Computed values

Q: What does r2SCAN+rVV10 with HSE06 band edges give for a Te-on-Zn antisite defect in ordered Cd$_{0.75}$Zn$_{0.25}$Te (P$\bar{4}$3m) (at the defect's most favorable μ limit)?
A: The formation energy with the Fermi level at midgap is 1.49 eV.

Q: What does r2SCAN with HSE06 band edges give for a Na-on-K antisite defect in K$_3$NaTh$_2$O$_6$ (C2/c) (Wyckoff position 4c at (0.25, 0.25, 0), growth conditions giving the defect its lowest formation energy)?
A: The formation energy with the Fermi level at midgap is 0.17 eV.

Q: What does r2SCAN+rVV10 with HSE06 band edges give for the Cu vacancy in KCu$_2$NbSe$_4$ (Ama2) (Wyckoff site 4b, x = 0.25, y = 0.39, z = 0.25, growth conditions minimizing the defect formation energy)?
A: The formation energy with the Fermi level at midgap is 0.14 eV.

Task: estimate the r2SCAN with HSE06 band edges result for substitutional Ho on the Sr site in SrGaAlS$_4$ (P4/nbm) (at the defect's most favorable μ limit) (remark: further charges may be stable).
Answer: formation energy with the Fermi level at midgap 0.42 eV

Task: estimate the r2SCAN with HSE06 band edges result for O vacancy in Ba3Sc(CO3)F7 (Cmcm) (site 8g at 0.1 0.59 0.25, in the growth that favours it most) (remark: further charges may be stable).
Answer: formation energy with the Fermi level at midgap 2.17 eV

Task: estimate the r2SCAN with HSE06 band edges result for Cr on Cu's site in Cu3N (Pm-3m) (in equilibrium with the phases into which the crystal would decompose).
Answer: formation energy with the Fermi level at midgap 1.98 eV

Task: estimate the r2SCAN with HSE06 band edges result for a native N interstitial in magnesium boron nitride (P4/mmm) (at the defect's most favorable μ limit).
Answer: formation energy with the Fermi level at midgap 2.55 eV

Task: estimate the r2SCAN with HSE06 band edges result for Ge on Si's site in Zn2GeSiP4 (I-4) (in the growth that favours it most).
Answer: formation energy with the Fermi level at midgap 0.03 eV

Task: estimate the r2SCAN+rVV10 with HSE06 band edges result for substitutional Tm on the Ti site in 1T-titanium disulfide (P$\bar{3}$m1) (at the defect's most favorable μ limit) (remark: further charges may be stable).
Answer: formation energy with the Fermi level at midgap 1.21 eV

Q: What does r2SCAN with HSE06 band edges give for the H interstitial in Ta$_2$O$_3$(TeO$_3$)$_2$ (P2$_1$/c) (at the defect's most favorable μ limit) (remark: further charges may be stable)?
A: The formation energy with the Fermi level at midgap is 0.04 eV.

Task: estimate the r2SCAN with HSE06 band edges result for substitutional Ga on the Ge site in germanium nitride (P31c) (Wyckoff 6c, x = 0.09, y = 0.83, z = 0.3, at equilibrium with the competing phases the host would decompose into) (remark: further charges may be stable).
Answer: formation energy with the Fermi level at midgap 0.97 eV

Q: What does r2SCAN with HSE06 band edges give for O on F's site in Rb2ThF6 (P-62m) (site 3f at 0.22 0 0, in the growth that favours it most)?
A: The formation energy with the Fermi level at midgap is 1.19 eV.